Computed values

monoclinic HfO2 in P21/c, Os on Hf's site, charge +2, spin 1, about C1 symmetry, nucleus: O with 1 Os at 1.88 Å and 2 Hf at 2.22 to 2.26 Å, 1.88 Å from the atom with the most spin by DFT-HSE06 -> isotropic ¹⁷O hyperfine coupling a -8.20 MHz, axial ¹⁷O hyperfine coupling b (A∥ = a + 2b) -8.71 MHz, quadrupole coupling eQVzz/h of ¹⁷O -5.46 MHz, field-gradient asymmetry η 0.35, net spin on the atom (in its Voronoi cell) 0.146 electrons, net s spin on the atom (in its PAW sphere) 0.003 electrons